Calculated properties

At the DFT (r2SCAN) level, a complex of a C-on-O substitution and a C-on-O substitution in HfZrO₄ (Pc) (polar orthorhombic phase, alternating Hf and Zr (001) layers, charge state -2, one O site coordinated by 2 Hf (2.12–2.24 Å) and 2 Zr (2.15–2.26 Å), the other by 2 Zr (2.03–2.16 Å) and 1 Hf (2.13 Å)) shows a net atomic charge from Bader analysis for one O atom 4.5 Å from the center of the defect of -1.33 e and a net atomic charge from Bader analysis for one O atom 4.8 Å from the center of the defect of -1.35 e.
At the DFT (r2SCAN) level, a complex of a F-on-O substitution and a N-on-O substitution in monoclinic ZrO₂ (P2₁/c) (defect charge 0, O sites with CN = 3 (host O–Zr 2.05–2.16 Å) and CN = 4 (host O–Zr 2.15–2.27 Å)) shows a net atomic charge from Bader analysis for one O atom 4.8 Å from the center of the defect of -1.31 e, a net atomic charge from Bader analysis for one O atom 5.1 Å from the center of the defect of -1.35 e and a net atomic charge from Bader analysis for one O atom 5.2 Å from the center of the defect of -1.36 e.
According to DFT (r2SCAN), Mg on Al's site next to a vacancy of O in α-Al2O3 (R-3c) (charge +1) has a 3-atom average of the O net atomic charge (Bader) at 2.9 Å from the defect center of -1.67 e, a net atomic charge from Bader analysis for one Al atom 2.9 Å from the center of the defect of 2.48 e, a net atomic charge from Bader analysis for one O atom 3.0 Å from the center of the defect of -1.67 e, a net atomic charge from Bader analysis for one Al atom 3.1 Å from the center of the defect of 2.51 e, a net atomic charge from Bader analysis for one O atom 3.3 Å from the center of the defect of -1.68 e and a net atomic charge from Bader analysis for one O atom 3.4 Å from the center of the defect of -1.68 e.
According to DFT (r2SCAN), a Br-on-O substitution in bixbyite In₂O₃ (charge state +1) has a 3-atom average of the O net atomic charge (Bader) at 3.1 Å from the defect center of -1.28 e, a 2-atom average of the O net atomic charge (Bader) at 3.4 Å from the defect center of -1.29 e, a 2-atom average of the O net atomic charge (Bader) at 3.6 Å from the defect center of -1.28 e, a 2-atom average of the O net atomic charge (Bader) at 4.4 Å from the defect center of -1.27 e and a net atomic charge from Bader analysis for one O atom 4.6 Å from the center of the defect of -1.27 e.
According to r²SCAN on r²SCAN+rVV10 geometries, an O atom (bonded to Mo) of gaseous tetrachlorooxomolybdenum (MoOCl4) (isolated-molecule calculation) has a ground-state q_Bader(O) of -0.65 e and a net Bader charge of the core-ionized oxygen atom, core-hole charge included of -0.44 e.
According to DFT (r2SCAN), an O interstitial in α-quartz SiO₂ (charge -2, atom: O with 2 Si at 1.67 to 1.75 Å, part of the defect) has an O Bader charge q (ground state) of -1.60 e and a defect-induced change in the Bader charge on oxygen of 0.02 e.
At the DFT (r2SCAN) level, interstitial Ir in monoclinic HfO2 (P21/c) (charge +3) shows a 4-atom average of the O net atomic charge (Bader) at 2.0 Å from the defect center of -1.19 e, a 2-atom average of the O net atomic charge (Bader) at 2.2 Å from the defect center of -1.24 e, a 2-atom average of the Hf net atomic charge (Bader) at 2.6 Å from the defect center of 2.57 e, a 2-atom average of the Hf net atomic charge (Bader) at 3.0 Å from the defect center of 2.65 e, a 2-atom average of the O net atomic charge (Bader) at 3.1 Å from the defect center of -1.35 e and a 2-atom average of the Hf net atomic charge (Bader) at 3.3 Å from the defect center of 2.65 e.
At the DFT (r2SCAN) level, a complex of an Ag-on-Zn substitution and interstitial H in ZnO (charge 0, atom: O with 3 Zn at 1.92 to 1.95 Å and 1 Ag at 2.20 Å, 2.2 Å from the defect) shows an O Bader charge q (ground state) of -1.23 e and a defect-induced change in the Bader charge on oxygen of 0.04 e.
At the DFT (r2SCAN) level, an O atom (bonded to 1 Al at 1.90 Å, 1 Ti at 1.92 Å and 1 Hf at 2.09 Å; bonded to the added Al; 1.5 Å into the amorphous HfO2 from the electrode's outer plane) at Al on N's site (0.7 Å outside the electrode's outer plane) in a stack of amorphous HfO2 between TiN(001) electrodes with 5.2 more O per nm² (remark: one small model of the interface; the stack has a lower, rebuilt form; includes a wider rearrangement of the stack; atoms move off their sites) shows a q_Bader(O) in the ground state of -1.44 e and an increase in electron population on the core-hole atom from states within about 1 eV of the Fermi energy of -0.02.
According to r²SCAN on r²SCAN+rVV10 geometries, an O atom (in CH4GaO; bonded to H and Ga, and to Ga of the surface) of the adsorbed product of the step O-GaMe2* + H2O → O-GaMe(OH)* + CH4 (earlier: GaMe3 binds at O-H and loses Me as CH4) on amorphous InGaZnO₄ with 6.9 OH groups/nm² (coverage 0.86 × 10¹⁴ cm⁻²) (remark: one small patch, and a learned potential made the glass; the surface is metastable, as it has a lower form; the product may have lower forms) has a ground-state q_Bader(O) of -1.27 e, a net Bader charge of the core-ionized oxygen atom, core-hole charge included of -0.82 e and a ΔN_Bader of the adsorbate (core-hole state minus ground state, overestimates charge transfer) of 0.25.
According to r²SCAN on r²SCAN+rVV10 geometries, an O atom (bonded to H and O; donating an H bond to O) of intact adsorbed H2O2 on O-covered Ir(111) (0.25 ML, fcc sites, 2×2) (coverage 0.98 × 10¹⁴ cm⁻²) (remark: at best metastable, as a reacted form is lower) has a ground-state q_Bader(O) of -0.61 e, a net Bader charge of the core-ionized oxygen atom, core-hole charge included of -0.51 e and a ΔN_Bader of the adsorbate (core-hole state minus ground state, overestimates charge transfer) of 0.78.
At the r²SCAN on r²SCAN+rVV10 geometries level, a surface O atom (bonded to 3 Ti, and to Hf of the adsorbate; 0.5 Å below the adsorbate-free surface's top heavy atom) beside the adsorbed product of the step HfCl4 → HfCl3* + Cl* on bare anatase TiO2(101) (coverage 0.86 per nm²) (remark: the product may have lower forms) shows a ground-state q_Bader(O) of -1.29 e and a net Bader charge of the core-ionized oxygen atom, core-hole charge included of -0.82 e.
At the DFT (r2SCAN) level, one O atom captured by the Si monovacancy in RuSi (Pm3̄m) (O in 1-fold Si coordination) shows a Bader charge on O of -1.38 e and a Bader atomic volume of oxygen of 9.8 Å³.
According to DFT (r2SCAN), a complex of a B-on-Mg substitution and interstitial H in MgO (charge +2, atom: O with 1 H at 0.98 Å and 5 Mg at 2.14 to 2.19 Å, 1.0 Å from the defect) has an O Bader charge q (ground state) of -1.52 e and a defect-induced change in the Bader charge on oxygen of 0.15 e.
According to DFT (r2SCAN), an O atom (bonded to 2 Zr at 2.02 to 2.04 Å and 1 W at 2.17 Å; 2.7 Å from the defect's centre; 2.1 Å into the orthorhombic Hf0.5Zr0.5O2 from the electrode's outer plane that the polarization points towards) at Cl on O's site (1.5 Å into the orthorhombic Hf0.5Zr0.5O2 from the electrode's outer plane that the polarization points towards) in a stack of orthorhombic Hf0.5Zr0.5O2 between W(001) electrodes with 6.0 more O per nm² (remark: one small model of the interface; the stack has a lower, rebuilt form; includes a wider rearrangement of the stack) has a q_Bader(O) in the ground state of -1.29 e and an increase in electron population on the core-hole atom from states within about 1 eV of the Fermi energy of -0.01.
At the r²SCAN on r²SCAN+rVV10 geometries level, an O atom (bonded to H and C, and to Al of the surface) of intact adsorbed EtOH on bare AlN(10-10) (coverage 1.08 per nm²) (remark: at best metastable, as a reacted form is lower) shows a ground-state q_Bader(O) of -1.31 e, a net Bader charge of the core-ionized oxygen atom, core-hole charge included of -0.84 e and a ΔN_Bader of the adsorbate (core-hole state minus ground state, overestimates charge transfer) of 0.19.